Relaxed structures from a DFT study of P substituting for Al at the coincidence interface of NiAl(110) with two sheets of graphene

They can include metastable forms and reference structures, such as a clean host or a free molecule. Learned potentials proposed many of the starting structures, and made any amorphous part.

A slab (Al53C80Ni54P), relaxed in r2SCAN+rVV10 with the first 58 atoms held:
188
Lattice="8.5725 0 0 0 12.1234 0 0 0 30.2" pbc="T T F"
C 2.044 1.199 9.864
C 3.47 1.199 9.864
C 6.331 1.199 9.865
C 7.757 1.199 9.866
C 1.327 2.412 9.865
C 4.187 2.412 9.863
C 5.614 2.412 9.862
C 8.474 2.412 9.865
C 2.045 3.624 9.863
C 3.47 3.624 9.86
C 6.331 3.624 9.861
C 7.756 3.624 9.864
C 1.327 4.836 9.861
C 4.188 4.836 9.86
C 5.614 4.836 9.861
C 8.475 4.836 9.862
C 2.044 6.049 9.86
C 3.47 6.049 9.861
C 6.331 6.049 9.863
C 7.757 6.049 9.862
C 1.327 7.261 9.861
C 4.188 7.262 9.86
C 5.614 7.262 9.861
C 8.475 7.261 9.862
C 2.045 8.473 9.863
C 3.47 8.473 9.86
C 6.331 8.473 9.861
C 7.756 8.473 9.864
C 1.327 9.686 9.865
C 4.187 9.686 9.863
C 5.614 9.685 9.862
C 8.474 9.686 9.865
C 2.044 10.899 9.864
C 3.47 10.899 9.864
C 6.331 10.898 9.865
C 7.757 10.898 9.866
C 1.327 12.11 9.864
C 4.188 12.11 9.863
C 5.613 12.11 9.865
C 8.475 12.11 9.866
Al 0.838 2.009 13.417
Al 3.696 2.007 13.418
Al 6.553 2.006 13.42
Al 0.839 6.049 13.422
Al 3.695 6.049 13.416
Al 6.554 6.049 13.416
Al 0.838 10.088 13.417
Al 3.696 10.09 13.418
Al 6.553 10.091 13.42
Ni 2.267 4.027 13.597
Ni 5.124 4.03 13.598
Ni 7.98 4.028 13.596
Ni 2.267 8.07 13.597
Ni 5.124 8.068 13.598
Ni 7.98 8.07 13.596
Ni 2.263 12.11 13.598
Ni 5.123 12.11 13.597
Ni 7.985 12.11 13.596
C 0.65 1.167 6.492
C 3.512 1.167 6.492
C 4.936 1.167 6.492
C 7.798 1.167 6.493
C 1.369 2.38 6.492
C 2.793 2.38 6.492
C 5.655 2.38 6.492
C 7.08 2.38 6.492
C 0.65 3.592 6.491
C 3.512 3.592 6.491
C 4.936 3.592 6.491
C 7.798 3.592 6.491
C 1.369 4.804 6.491
C 2.793 4.804 6.49
C 5.655 4.804 6.491
C 7.08 4.804 6.491
C 0.65 6.016 6.49
C 3.512 6.017 6.49
C 4.936 6.016 6.49
C 7.798 6.017 6.491
C 1.369 7.229 6.491
C 2.793 7.229 6.49
C 5.655 7.229 6.491
C 7.08 7.229 6.491
C 0.65 8.441 6.491
C 3.512 8.441 6.491
C 4.936 8.441 6.491
C 7.798 8.441 6.491
C 1.369 9.654 6.492
C 2.793 9.653 6.492
C 5.655 9.654 6.492
C 7.08 9.653 6.492
C 0.65 10.866 6.492
C 3.512 10.866 6.492
C 4.936 10.866 6.492
C 7.798 10.866 6.493
C 1.369 12.078 6.493
C 2.793 12.078 6.492
C 5.655 12.078 6.493
C 7.08 12.078 6.493
Ni 2.261 2.01 15.529
Ni 5.128 2.009 15.529
Ni 7.982 2.006 15.533
Al 0.835 4.028 15.508
Al 3.695 4.028 15.508
Al 6.555 4.027 15.509
Ni 2.263 6.046 15.529
Ni 5.128 6.046 15.528
Ni 7.98 6.049 15.533
Al 0.834 8.07 15.511
Al 3.695 8.068 15.508
Al 6.556 8.071 15.512
Ni 2.266 10.089 15.544
Ni 5.123 10.09 15.544
Ni 7.982 10.089 15.545
Al 0.834 12.108 15.513
Al 3.695 12.111 15.507
Al 6.557 12.108 15.511
Al 0.833 2.004 17.545
Al 3.695 2.018 17.532
Al 6.558 2.003 17.544
Ni 2.259 4.027 17.516
Ni 5.131 4.027 17.516
Ni 7.981 4.027 17.523
Al 3.695 6.037 17.532
Al 0.833 6.051 17.544
Al 6.557 6.051 17.545
Ni 2.264 8.061 17.509
Ni 5.127 8.061 17.51
Ni 7.981 8.084 17.54
Ni 2.263 12.117 17.51
Ni 5.126 12.117 17.508
Ni 7.982 12.094 17.541
Al 0.857 10.089 17.567
Al 3.695 10.089 17.558
Al 6.533 10.089 17.567
Al 3.695 0.034 19.502
Al 3.695 8.019 19.502
Ni 2.263 2.016 19.566
Ni 5.128 2.016 19.565
Ni 7.981 1.992 19.578
Al 0.831 4.026 19.554
Al 3.695 4.027 19.55
Al 6.559 4.027 19.554
Ni 2.262 6.037 19.565
Ni 5.128 6.037 19.566
Ni 7.982 6.062 19.578
Al 0.854 8.077 19.561
Al 6.535 8.077 19.562
Ni 7.981 10.088 19.563
Al 0.855 12.1 19.562
Al 6.535 12.1 19.561
Ni 2.356 10.087 19.678
Ni 5.034 10.089 19.678
Al 0.852 1.984 21.58
Al 3.695 2.002 21.581
Al 6.539 1.985 21.58
Ni 2.26 4.026 21.567
Ni 5.13 4.026 21.567
Ni 7.981 4.026 21.565
Al 0.851 6.067 21.58
Al 3.695 6.051 21.581
Al 6.539 6.068 21.58
Ni 2.349 8.148 21.567
Ni 5.038 8.149 21.566
Ni 7.982 8.064 21.56
Al 0.794 10.088 21.583
P 3.695 10.088 21.575
Al 6.596 10.088 21.583
Ni 2.352 12.027 21.567
Ni 5.041 12.028 21.567
Ni 7.98 12.112 21.56
Ni 2.369 10.088 23.379
Ni 5.021 10.088 23.379
Ni 2.267 2.007 23.494
Ni 5.123 2.007 23.495
Ni 7.981 1.99 23.481
Ni 2.267 6.045 23.495
Ni 5.123 6.045 23.494
Ni 7.981 6.062 23.481
Ni 7.981 10.088 23.498
Al 0.831 4.026 23.675
Al 3.695 4.026 23.676
Al 6.559 4.026 23.675
Al 0.854 8.081 23.663
Al 6.536 8.081 23.662
Al 0.854 12.094 23.662
Al 6.536 12.094 23.663
Al 3.695 0.035 23.792
Al 3.695 8.017 23.792
